DFT results

rVV10 run on B3 In1 N4 (P-6m2, #187) finished: ΔEf = 0.83 eV per atom
PBE+U run on magnesium cobalt zinc oxide (MgCo2Zn7O10) (P3m1, #156) finished: ΔEf = -1.80 eV per atom
PET-MAD-S 1.6 (machine-learned potential) run on Pb7SnS4Se4 (Cmmm) finished: ΔEf = -0.65 eV per atom
PBE+D3 run on Al3 As1 P1 Sb1 (P3m1, #156) finished: ΔEf = -0.39 eV per atom
PBE run on strontium zirconium tin oxide (Sr2ZrSnO6) (P4/mmm, #123) finished: ΔEf = -2.79 eV per atom
TPSS run on intermetallic AuInSn (P3m1, #156) (remark: doubtful: it includes the strain energy of another functional's geometry) finished: ΔEf = -0.09 eV per atom
PBE run on barium manganese oxide (BaMn2O3) (Cmmm, #65) finished: ΔEf = -1.78 eV per atom
rev-vdW-DF2 run on C5 Ge2 Si3 (R3m, #160) finished: ΔEf = 0.46 eV per atom
PBE+D3(BJ) run on vanadium tungsten molybdenum sulfide (V2WMoS8) (P-6m2, #187) finished: ΔEf = -1.00 eV per atom
LDA run on Cs2Tl2Br3Cl3 (Fmm2) finished: ΔEf = -1.47 eV per atom
PBE run on Tb4MnSb2 (I4/m) finished: ΔEf = -0.52 eV per atom
PBE run on tantalum niobium oxide (TaNbO5) (Cmmm, #65) finished: ΔEf = -2.68 eV per atom
SCAN run on rhenium arsenide (Re5As4) (I4/m, #87) (remark: doubtful: it includes the strain energy of another functional's geometry) finished: ΔEf = 0.13 eV per atom
PBE run on chromium nickel boride (Cr3NiB6) (Amm2, #38) finished: ΔEf = -0.37 eV per atom
PET-OMat-S (machine-learned potential) run on cadmium tin selenide (CdSnSe2) (R-3m, #166) finished: ΔEf = -0.46 eV per atom
r2SCAN+rVV10 run on MoSTe (R3m) finished: ΔEf = -0.62 eV per atom
PBE+U run on lithium magnesium iron oxide (LiMg6FeO8) (P4/mmm, #123) finished: ΔEf = -2.77 eV per atom
r2SCAN run on HfMo3N4 (P-3m1) (remark: doubtful: it includes the strain energy of another functional's geometry) finished: ΔEf = -0.69 eV per atom
LDA run on Se1 Te7 W4 (P3m1, #156) finished: ΔEf = -0.05 eV per atom
PBE run on Ti3CrGaAl11 (P4mm) finished: ΔEf = -0.32 eV per atom
revTPSS run on B1 zirconium nitride finished: ΔEf = -1.87 eV per atom; vs lab value: formation enthalpy -368.4 kJ/mol (B1)
PBE run on rubidium scandium hydride (RbScH4) (I-4m2, #119) finished: ΔEf = -0.12 eV per atom
PBEsol run on In7Sn (P-6m2) finished: ΔEf = 0.02 eV per atom
PBE run on Sr2HfSnO6 (P4/mmm) (remark: doubtful: it includes the strain energy of another functional's geometry) finished: ΔEf = -2.77 eV per atom
MACE-MPA-0 (machine-learned potential) run on intermetallic Fe6ZnSn (P2/m, #10) finished: ΔEf = 0.20 eV per atom
LDA run on MgCdHf2O6 (R3) finished: ΔEf = -3.23 eV per atom
LDA run on As2 C1 Se5 Si1 (P3m1, #156) (remark: doubtful: it includes the strain energy of another functional's geometry) finished: ΔEf = 0.42 eV per atom
LDA run on intermetallic PtFe2 (C2/m, #12) (remark: doubtful: it includes the strain energy of another functional's geometry) finished: ΔEf = 0.03 eV per atom
LAK run on Hf2Zr3O10 (C2/m) (remark: doubtful: it includes the strain energy of another functional's geometry) finished: ΔEf = -3.78 eV per atom
r2SCAN run on MgZn4O5 (I-4m2) finished: ΔEf = -1.90 eV per atom
LDA run on Ge2 Hf1 O8 Zr1 (P2, #3) (remark: doubtful: it includes the strain energy of another functional's geometry) finished: ΔEf = -2.85 eV per atom
PBEsol run on CuF (F-43m) finished: ΔEf = -0.70 eV per atom